DFT results

## tetragonal RbReF₈ (P4/nmm, no. 129)
r2SCAN results
effective mass of electrons: 13.00 m0

## rhombohedral RbCmSe₂ (R-3m, no. 166)
r2SCAN+rVV10 results
effective mass of electrons: 0.66 m0

## cubic LiBa₂IO₆ (Fm-3m, no. 225)
r2SCAN results
effective mass of electrons: 0.64 m0

## trigonal BaMn(PO₄)₂ (P-3, no. 147)
r2SCAN+U results
effective mass of electrons: 26.00 m0